Simulation summary

Task: estimate the DFT (PBEsol) result for Ga$_3$NiLa (I-4m2).
Answer: density of states within about 0.2 eV of the Fermi energy 0.511 states/eV per atom

Task: estimate the r2SCAN meta-GGA result for a Te-on-Cu substitution in chalcopyrite copper aluminum selenide (1 in every 8 substituted).
Answer: total spin moment m$_s$ of the cell 0.997 μ_B and largest single-site spin moment (m$_{max}$) 0.245 μ_B

Q: What does PET-MAD-S 1.6 (machine-learned potential) give for ordered Cs$_{0.6}$Rb$_{0.4}$I (100) (C2/m) (15.3-Å-thick slab)?
A: The γ$_{surf}$ is 0.25 J m⁻².

Q: What does AM05 give for a P-on-Te substitution (site 2 of 2) in ZnCd$_5$S$_4$Te$_2$ (P3m1) (1 in every 8 substituted) (remark: doubtful: the moment doesn't fit the electron count, so bands are partly filled on this k-mesh)?
A: The total spin moment m$_s$ of the cell is 0.555 μ_B and the largest single-site spin moment (m$_{max}$) is 0.135 μ_B.

Task: estimate the DFT (PBEsol) result for AlCr$_5$ (101) (P4/mmm) (10.9-Å-thick slab) (remark: doubtful).
Answer: work function 3.96 eV

Task: estimate the DFT (PBEsol) result for neutral antisite Cu on the Ga sublattice in GaCuMg$_4$ (C2/c) (24-atom supercell).
Answer: density of states within about 0.4 eV of the Fermi energy 0.381 states/eV per atom

Task: estimate the r2SCAN meta-GGA result for Hg$_2$MgTe$_3$ (010) (Cc) (20.6-Å-thick slab).
Answer: EA 4.32 eV

Task: estimate the HSE06 hybrid DFT result for Al3B2As5 (R3m).
Answer: lattice parameter a 3.755 angstrom, c 47.09 angstrom, crystal density 4.134 g cm⁻³, mean NN distance 2.231 angstrom and shortest interatomic distance d$_{min}$ 2.072 angstrom

Task: estimate the PET-MAD-S 1.6 (machine-learned potential) result for GaRh$_3$ (100) (I4/mmm) (5.7-Å-thick slab).
Answer: γ$_{surf}$ 2.16 J m⁻²

Task: estimate the HSE06 hybrid DFT result for Pd$_3$Mg$_2$Sb (11-20) (P-3m1) (4.5-Å-thick slab) (remark: doubtful).
Answer: work function 4.05 eV

Q: What does r2SCAN meta-GGA give for AgSbS (100) (Pnma) (18.5-Å-thick slab)?
A: The γ$_{surf}$ is 0.27 J m⁻².

Q: What does DFT-LDA give for an In-on-Sn substitution in SnAuSb$_2$ (I-42d) (1 in every 8 substituted)?
A: The density of states within about 0.4 eV of the Fermi energy is 0.459 states/eV per atom.

Task: estimate the MACE-MPA-0+D3(BJ) (machine-learned potential) result for a neutral Y vacancy (site 3 of 3) in In$_2$Sc$_2$Y$_3$N$_7$ (Imm2) (28-site supercell, all Δμ = 0 relative to the elemental phases).
Answer: E$_f$ 7.34 eV

Q: What does DFT-LDA give for a thin film exposing the (110) face of MgCaSrP$_2$ (thickness t ≈ 8 Å (ordered-cell indices))?
A: The ionization energy is 3.29 eV.

Q: What does MACE-MPA-0 (machine-learned potential) give for BiLu$_2$O$_2$ (I4/mmm)?
A: The cell volume per atom is 19.0 Å3/atom.

Q: What does DFT (PBEsol) give for a Cu-on-Cr substitution in IrCr$_2$ (Fd-3m) (1 in every 16 substituted)?
A: The density of states within about 0.4 eV of the Fermi energy is 0.832 states/eV per atom.

Task: estimate the DFT (PBEsol) result for Ta2Pt (I4/mcm).
Answer: bulk modulus 253 GPa

Task: estimate the HISS result for RhIr$_8$ (100) (I4/mmm) (8.1-Å-thick slab).
Answer: work function 4.59 eV

Task: estimate the MS-PBEl result for InFe$_2$Nb (110) (Fm-3m) (8.6-Å-thick slab).
Answer: net spin moment 0.89 μ_B/atom

Q: What does DFT-LDA give for a neutral Zn vacancy in CaZnIn (P31m) (27-atom cell, from the pure elements) (remark: doubtful: it includes the strain energy of another functional's geometry)?
A: The E$_f$ is 1.12 eV.

Q: What does r2SCAN+D4 give for the (010) surface of Ag3BrI2 (Imm2) (13.5 Å film)?
A: The EA is 4.25 eV.

Task: estimate the HSE06 hybrid DFT result for Ni$_3$MgLi$_2$H$_9$ (P-3m1) (remark: doubtful: it includes the strain energy of another functional's geometry).
Answer: enthalpy of mixing ΔH$_{mix}$ from the Pm-3m end members LiNiH$_3$ and MgNiH$_3$ -20.18 meV/atom

Task: estimate the rMS-RPBEl result for VMg$_4$O$_5$ (001) (I4/m) (8.5-Å-thick slab) (remark: not the ground state).
Answer: largest single-site spin moment (m$_{max}$) 2.639 μ_B

Q: What does r2SCAN meta-GGA give for the (100) surface of SrMgGaGe2 (I-4m2) (4.3 Å film)?
A: The theoretical band gap is 0.00 eV.

Task: estimate the DFT-LDA result for neutral antisite Rb on the Cs sublattice in ordered Cs$_{0.5}$Rb$_{0.5}$LaO$_2$ (P-6m2) (32-atom supercell).
Answer: theoretical maximum gap around the Fermi energy 2.894 eV and theoretical E$_{gap}$ (HOMO-LUMO) 2.894 eV

Q: What does r2SCAN meta-GGA give for ordered Mg$_{0.4}$Hg$_{0.2}$Zn$_{0.4}$Se (11-20) (R3m) (6.2-Å-thick slab)?
A: The ionization energy is 5.89 eV.

Q: What does r2SCAN meta-GGA give for Nb$_3$Ta$_8$ (110) (C2/m) (13.3-Å-thick slab)?
A: The work function is 4.12 eV.

Q: What does HSE06 hybrid DFT give for FeVNb$_2$ (P4/mmm)?
A: The density of states within about 0.4 eV of the Fermi energy is 0.515 states/eV per atom.

Task: estimate the vdW-DF-cx result for a Hf-on-Ta substitution in TaK$_3$Se$_2$Po$_2$ (Fmm2) (1 in every 4 substituted) (remark: doubtful: it includes the strain energy of another functional's geometry).
Answer: substitution energy -0.74 eV

Task: estimate the DFT (PBEsol) result for a vanadium-on-Ti substitution in iron(III) titanate (Fe$_2$TiO$_5$) (C2/c) (1 in every 4 substituted).
Answer: total spin moment m$_s$ of the cell 1 μ_B and largest single-site spin moment (m$_{max}$) 3.389 μ_B

Q: What does r2SCAN meta-GGA give for LaBa$_3$O$_4$ (100) (I4/mmm) (13.4-Å-thick slab)?
A: The mean NN distance is 2.531 angstrom, the extent of the slab's atomic coordinates along the surface normal is 11.11 angstrom and the shortest interatomic distance d$_{min}$ is 2.307 angstrom.

Task: estimate the r2SCAN meta-GGA result for the (100) surface of Sr2Ag2In (C2/c) (15.4 Å film).
Answer: theoretical band gap 0.00 eV